Relaxed structures from a DFT study of the ligand transfer F* + SnCl4 → Cl* + SnFCl3, which hands Cl to a top In atom (originally bonded to 6 F) on InF3(01-12)

They can include metastable forms and reference structures, such as a clean host or a free molecule. Learned potentials proposed many of the starting structures, and made any amorphous part.

A slab (Cl4F72In24Sn), relaxed in r2SCAN+rVV10 with the first 24 atoms held:
101
Lattice="11.4597 0 0 5.7299 10.2496 0 0 0 27.5" pbc="T T F"
F 4.925 1.24 6.003
F 10.655 1.24 6.003
F 7.801 6.435 6
F 13.531 6.436 6
F 10.554 8.828 6.565
F 16.284 8.828 6.565
F 7.689 9.105 6.56
F 13.419 9.105 6.56
F 5.389 3.709 6.727
F 11.118 3.709 6.727
F 2.524 3.971 6.723
F 8.254 3.971 6.723
In 0.406 0.037 7.272
In 6.136 0.037 7.272
F 1.966 1.437 7.312
F 7.696 1.437 7.312
In 3.796 2.465 7.317
In 9.526 2.465 7.317
In 6.662 5.218 7.319
In 12.392 5.218 7.319
F 4.825 6.239 7.313
F 10.555 6.239 7.314
In 9 7.645 7.278
In 14.73 7.645 7.277
F 4.71 0.981 8.475
F 10.462 0.999 8.48
F 7.572 6.701 8.475
F 13.322 6.687 8.473
F 9.635 8.383 9.112
F 6.782 9.57 9.105
F 12.499 9.552 9.11
F 3.761 3.391 9.176
F 9.437 3.361 9.193
F 6.593 4.3 9.189
F 12.338 4.337 9.213
F 15.336 8.329 9.16
F 8.727 0.901 10.531
F 11.581 6.766 10.524
F 3.013 0.886 10.58
F 5.967 1.777 10.614
F 8.799 5.911 10.642
F 5.802 6.732 10.555
F 11.691 1.784 10.678
F 14.519 5.927 10.76
In 1.216 0.006 11.072
In 6.948 0.01 11.065
In 4.112 2.577 11.058
In 9.814 2.568 11.09
In 6.95 5.101 11.08
In 9.802 7.672 11.071
In 12.654 5.1 11.157
In 15.523 7.678 11.167
F 7.927 8.468 11.452
F 10.88 9.38 11.544
F 16.58 9.414 11.502
F 2.328 3.428 11.627
F 10.821 4.276 11.646
F 13.689 8.538 11.605
F 8.034 3.452 11.713
F 5.186 4.214 11.737
F 7.163 0.821 12.974
F 4.331 1.77 12.979
F 10.016 1.813 13.02
F 7.177 5.879 13.009
F 10.181 6.928 12.969
F 1.32 0.583 13.068
F 12.852 5.855 13.078
F 4.499 7.109 13.135
F 9.174 9.312 13.659
F 12.24 3.408 13.828
F 15.074 9.517 13.838
F 6.443 3.44 14.302
F 9.346 4.188 14.523
F 12.057 8.846 14.541
F 3.364 4.107 14.553
In 7.714 0.144 14.843
In 10.654 2.553 14.847
In 10.246 7.907 14.802
In 4.661 2.523 14.854
In 7.522 5.098 14.865
F 6.308 8.525 14.89
In 7.687 10.091 14.903
In 12.96 5.021 15.012
In 15.772 7.956 15.052
F 14.155 6.735 15.22
F 8.514 6.839 15.243
F 5.97 1.051 15.55
F 2.975 1.531 15.517
F 5.408 5.744 15.505
F 11.396 6.366 15.548
F 11.713 0.887 15.568
F 8.888 1.709 15.572
F 9.137 9.149 16.147
F 11.639 3.783 16.21
F 14.433 9.213 16.226
F 5.001 3.333 16.778
Cl 7.505 4.827 17.335
Cl 14.06 4.954 17.492
Sn 5.008 5.21 17.528
Cl 5.011 7.632 17.602
Cl 5.172 4.75 19.79

A slab (Cl4F72In24Sn), relaxed in r2SCAN+rVV10 with the first 24 atoms held:
101
Lattice="11.4597 0 0 5.7299 10.2496 0 0 0 27.5" pbc="T T F"
F 4.925 1.24 6.003
F 10.655 1.24 6.003
F 7.801 6.435 6
F 13.531 6.436 6
F 10.554 8.828 6.565
F 16.284 8.828 6.565
F 7.689 9.105 6.56
F 13.419 9.105 6.56
F 5.389 3.709 6.727
F 11.118 3.709 6.727
F 2.524 3.971 6.723
F 8.254 3.971 6.723
In 0.406 0.037 7.272
In 6.136 0.037 7.272
F 1.966 1.437 7.312
F 7.696 1.437 7.312
In 3.796 2.465 7.317
In 9.526 2.465 7.317
In 6.662 5.218 7.319
In 12.392 5.218 7.319
F 4.825 6.239 7.313
F 10.555 6.239 7.314
In 9 7.645 7.278
In 14.73 7.645 7.277
F 4.724 0.99 8.475
F 10.468 0.996 8.484
F 7.554 6.735 8.459
F 13.278 6.722 8.461
F 15.366 8.327 9.148
F 9.61 8.404 9.121
F 6.774 9.541 9.107
F 12.485 9.558 9.118
F 3.749 3.372 9.185
F 9.454 3.357 9.184
F 12.361 4.298 9.179
F 6.578 4.395 9.24
F 2.984 0.909 10.51
F 11.57 6.782 10.527
F 8.739 0.883 10.57
F 5.958 1.774 10.648
F 14.543 5.927 10.617
F 11.687 1.785 10.693
F 8.742 5.961 10.668
F 5.886 6.814 10.7
In 1.213 0.003 11.054
In 6.938 0.005 11.077
In 4.097 2.566 11.078
In 9.822 2.575 11.09
In 12.687 5.114 11.074
In 9.794 7.681 11.067
In 6.931 5.105 11.205
In 15.515 7.676 11.153
F 10.821 4.33 11.543
F 13.661 8.504 11.537
F 16.596 9.405 11.538
F 8.024 3.417 11.634
F 8.021 8.587 11.645
F 10.862 9.376 11.597
F 2.326 3.454 11.653
F 5.109 4.256 11.71
F 1.465 0.72 12.999
F 7.146 0.688 13.025
F 4.28 1.691 12.972
F 12.997 5.892 12.975
F 10.05 6.978 13.012
F 9.921 1.912 13.07
F 4.283 6.944 13.077
F 7.318 5.713 13.177
F 12.051 3.435 13.681
F 15.059 9.344 13.813
F 6.481 3.24 13.867
F 9.289 9.35 14.323
F 12.196 8.595 14.543
F 3.446 3.945 14.555
F 6.205 8.683 14.569
In 4.823 2.387 14.841
In 13.087 4.877 14.794
In 1.777 0.012 14.89
In 10.533 2.691 14.903
F 9.148 4.253 14.888
In 10.37 7.694 14.897
In 13.504 10.229 14.862
In 4.35 7.758 15.022
In 7.149 4.816 15.069
F 11.348 5.94 15.237
F 5.537 6.047 15.254
F 11.548 1.003 15.539
F 14.231 6.427 15.537
F 8.259 7.055 15.529
F 6.002 0.821 15.573
F 3.085 1.489 15.568
F 8.831 1.644 15.574
F 5.801 3.565 16.238
F 11.969 3.648 16.155
F 14.511 9.01 16.22
F 7.861 9.451 16.81
Cl 10.36 7.948 17.365
Cl 5.455 7.833 17.515
Cl 7.855 5.142 17.609
Sn 7.858 7.568 17.551
Cl 8.027 8.008 19.816

A slab (Cl4F72In24Sn), relaxed in r2SCAN+rVV10 with the first 24 atoms held:
101
Lattice="11.4597 0 0 5.7299 10.2496 0 0 0 27.5" pbc="T T F"
F 4.925 1.24 6.003
F 10.655 1.24 6.003
F 7.801 6.435 6
F 13.531 6.436 6
F 10.554 8.828 6.565
F 16.284 8.828 6.565
F 7.689 9.105 6.56
F 13.419 9.105 6.56
F 5.389 3.709 6.727
F 11.118 3.709 6.727
F 2.524 3.971 6.723
F 8.254 3.971 6.723
In 0.406 0.037 7.272
In 6.136 0.037 7.272
F 1.966 1.437 7.312
F 7.696 1.437 7.312
In 3.796 2.465 7.317
In 9.526 2.465 7.317
In 6.662 5.218 7.319
In 12.392 5.218 7.319
F 4.825 6.239 7.313
F 10.555 6.239 7.314
In 9 7.645 7.278
In 14.73 7.645 7.277
F 4.735 0.997 8.484
F 10.452 0.988 8.475
F 7.555 6.719 8.462
F 13.281 6.74 8.457
F 9.636 8.339 9.143
F 15.34 8.42 9.111
F 6.748 9.562 9.126
F 12.497 9.558 9.122
F 3.724 3.355 9.184
F 9.474 3.359 9.191
F 6.631 4.294 9.177
F 12.317 4.382 9.232
F 5.839 6.773 10.499
F 3.004 0.871 10.57
F 8.724 0.889 10.553
F 8.805 5.922 10.62
F 14.477 5.947 10.64
F 5.965 1.772 10.697
F 11.683 1.758 10.664
F 11.613 6.8 10.663
In 15.522 7.67 11.039
In 4.094 2.561 11.082
In 9.826 2.562 11.09
In 6.949 5.11 11.075
In 9.792 7.666 11.133
In 6.938 10.244 11.095
In 12.672 10.242 11.084
In 12.665 5.098 11.195
F 5.088 4.318 11.54
F 7.943 8.498 11.541
F 2.303 3.411 11.637
F 13.748 8.559 11.633
F 16.601 9.348 11.617
F 10.866 9.387 11.574
F 8.054 3.456 11.653
F 10.837 4.261 11.692
F 1.416 0.685 13.045
F 7.184 0.672 13.045
F 10.013 1.737 13.004
F 4.236 1.851 13.041
F 7.236 5.909 12.975
F 4.343 6.928 12.965
F 13.015 5.754 13.146
F 10.045 6.944 13.06
F 6.344 3.438 13.663
F 12.212 3.292 13.864
F 9.241 9.299 13.899
F 14.999 9.354 14.303
F 9.164 3.998 14.569
F 3.481 4.301 14.645
F 6.424 8.64 14.604
F 11.918 8.705 14.693
In 7.325 4.896 14.796
In 4.615 7.69 14.831
In 1.995 0.04 14.92
In 10.554 2.472 14.864
In 4.801 2.702 14.857
In 7.52 0.028 14.965
In 10.098 7.716 15.008
In 12.956 4.854 15.054
F 5.644 6.011 15.315
F 11.297 6.057 15.28
F 13.999 6.998 15.434
F 3.036 1.779 15.51
F 8.496 6.435 15.516
F 11.679 0.882 15.597
F 5.815 1.033 15.558
F 8.816 1.535 15.582
F 6.201 3.671 16.136
F 11.59 3.631 16.243
Cl 8.867 9.122 16.78
F 13.718 9.382 16.816
F 15.828 7.84 16.911
Cl 13.994 5.026 17.473
Sn 13.897 7.479 17.529
Cl 11.558 7.537 17.795
Cl 14.577 7.884 19.689

A slab (Cl4F72In24Sn), relaxed in r2SCAN+rVV10 with the first 24 atoms held:
101
Lattice="11.4597 0 0 5.7299 10.2496 0 0 0 27.5" pbc="T T F"
F 4.925 1.24 6.003
F 10.655 1.24 6.003
F 7.801 6.435 6
F 13.531 6.436 6
F 10.554 8.828 6.565
F 16.284 8.828 6.565
F 7.689 9.105 6.56
F 13.419 9.105 6.56
F 5.389 3.709 6.727
F 11.118 3.709 6.727
F 2.524 3.971 6.723
F 8.254 3.971 6.723
In 0.406 0.037 7.272
In 6.136 0.037 7.272
F 1.966 1.437 7.312
F 7.696 1.437 7.312
In 3.796 2.465 7.317
In 9.526 2.465 7.317
In 6.662 5.218 7.319
In 12.392 5.218 7.319
F 4.825 6.239 7.313
F 10.555 6.239 7.314
In 9 7.645 7.278
In 14.73 7.645 7.277
F 4.729 0.996 8.479
F 10.448 0.991 8.479
F 7.591 6.687 8.475
F 13.296 6.704 8.471
F 15.366 8.375 9.116
F 6.768 9.559 9.118
F 12.504 9.569 9.107
F 3.701 3.353 9.196
F 9.496 3.398 9.173
F 6.612 4.326 9.204
F 12.329 4.29 9.185
F 9.606 8.334 9.158
F 2.994 0.9 10.537
F 11.536 6.725 10.533
F 5.852 6.773 10.529
F 8.742 0.888 10.568
F 11.707 1.77 10.636
F 14.533 5.908 10.618
F 5.964 1.786 10.668
F 8.792 5.929 10.749
In 9.847 2.576 11.049
In 6.945 0.009 11.072
In 4.086 2.562 11.095
In 6.927 5.098 11.138
In 12.688 5.1 11.069
In 15.528 7.665 11.082
In 6.953 10.247 11.084
In 9.806 7.675 11.16
F 13.65 8.465 11.437
F 10.85 9.417 11.521
F 8.069 3.434 11.625
F 5.087 4.282 11.62
F 7.984 8.541 11.629
F 16.612 9.369 11.555
F 2.315 3.463 11.733
F 10.926 4.212 11.733
F 1.484 0.784 13.001
F 4.313 1.807 13.02
F 10.058 1.76 12.967
F 7.102 5.867 13.05
F 12.944 5.908 12.988
F 4.396 6.889 12.983
F 7.079 0.613 13.057
F 10.268 7.091 13.108
F 14.884 9.264 13.65
F 6.48 3.425 13.792
F 9.363 9.451 13.996
F 12.178 3.437 14.272
F 6.284 8.827 14.482
F 9.082 4.097 14.554
F 3.647 4.204 14.592
In 10.391 2.521 14.835
In 13.262 5.085 14.827
In 4.495 7.873 14.815
F 12.093 8.504 14.806
In 1.957 0.106 14.893
In 4.941 2.546 14.857
In 13.428 10.099 14.89
In 7.235 5.025 14.974
F 8.43 6.725 15.137
In 10.142 7.836 15.076
F 11.128 5.771 15.411
F 14.272 6.76 15.374
F 11.651 1.022 15.524
F 8.701 1.541 15.508
F 3.14 1.74 15.514
F 5.985 0.871 15.566
F 5.686 6.354 15.554
F 14.86 9.142 16.139
F 6.028 3.756 16.203
F 10.799 3.311 16.738
Cl 8.617 9.17 16.814
F 12.919 4.822 16.885
Sn 10.98 5.166 17.505
Cl 8.581 5.131 17.57
Cl 11.287 7.543 17.621
Cl 11.472 4.548 19.662

A slab (ClF71In24), relaxed in r2SCAN+rVV10 with the first 24 atoms held:
96
Lattice="11.4597 0 0 5.7299 10.2496 0 0 0 27.5" pbc="T T F"
F 4.925 1.24 6.003
F 10.655 1.24 6.003
F 7.801 6.435 6
F 13.531 6.436 6
F 10.554 8.828 6.565
F 16.284 8.828 6.565
F 7.689 9.105 6.56
F 13.419 9.105 6.56
F 5.389 3.709 6.727
F 11.118 3.709 6.727
F 2.524 3.971 6.723
F 8.254 3.971 6.723
In 0.406 0.037 7.272
In 6.136 0.037 7.272
F 1.966 1.437 7.312
F 7.696 1.437 7.312
In 3.796 2.465 7.317
In 9.526 2.465 7.317
In 6.662 5.218 7.319
In 12.392 5.218 7.319
F 4.825 6.239 7.313
F 10.555 6.239 7.314
In 9 7.645 7.278
In 14.73 7.645 7.277
F 4.725 0.991 8.481
F 10.463 0.997 8.484
F 7.561 6.716 8.464
F 13.287 6.72 8.462
F 9.626 8.37 9.129
F 15.356 8.372 9.126
F 6.769 9.587 9.13
F 12.493 9.579 9.124
F 3.717 3.341 9.196
F 9.447 3.333 9.202
F 6.615 4.304 9.185
F 12.349 4.304 9.188
F 5.838 6.771 10.519
F 11.572 6.761 10.521
F 3.001 0.872 10.611
F 8.74 0.865 10.619
F 8.786 5.917 10.627
F 14.517 5.909 10.615
F 5.959 1.762 10.696
F 11.682 1.755 10.734
In 4.094 2.562 11.098
In 9.818 2.563 11.113
In 6.935 5.108 11.091
In 12.672 5.101 11.099
In 9.799 7.651 11.093
In 15.515 7.651 11.091
In 6.942 10.23 11.116
In 12.666 10.234 11.1
F 7.954 8.476 11.531
F 13.652 8.457 11.484
F 5.09 4.303 11.579
F 10.822 4.305 11.581
F 16.601 9.343 11.582
F 10.861 9.358 11.592
F 2.317 3.448 11.68
F 8.041 3.456 11.67
F 4.274 1.808 13.042
F 7.23 5.904 13
F 12.987 5.894 13.011
F 4.413 6.872 12.999
F 10.179 6.906 13.01
F 1.378 0.612 13.106
F 7.116 0.644 13.071
F 9.961 1.85 13.082
F 6.345 3.465 13.72
F 12.048 3.468 13.736
F 14.889 9.223 13.717
F 9.141 9.215 13.866
F 3.394 4.036 14.783
F 11.989 8.703 14.828
In 4.878 2.555 14.885
In 10.586 2.58 14.93
F 9.057 4.001 14.902
In 7.198 4.989 14.866
In 12.977 4.96 14.869
In 4.331 7.733 14.887
In 10.137 7.712 14.922
F 6.16 8.756 14.891
In 13.471 10.175 14.918
In 7.685 10.191 14.988
F 8.463 6.516 15.41
F 5.605 6.223 15.48
F 11.365 6.167 15.482
F 14.202 6.499 15.496
F 6.122 1.045 15.613
F 8.999 1.42 15.633
F 3.217 1.512 15.567
F 11.821 1.078 15.671
F 6.077 3.748 16.179
F 11.854 3.737 16.2
F 14.683 8.981 16.197
Cl 9.049 9.018 16.796
